Calculated properties

r2SCAN gives the recoil ejection of HfBr2 from the surface of amorphous HfO2 (6.7 OH per nm²) after substitution of Br for OH at 6.7 per nm² (Hf at z_top − 2.07 Å (z_top = highest atom), HfBr2 kicked as one unit along the outward normal, bonded to the surface via 2 Hf-O and 1 Hf-Br, A = 1.19 nm², T = 0 K) (remark: a learned potential made the glass) a mean Bader charge of the O bonded to it (before the kick) of -1.31 e.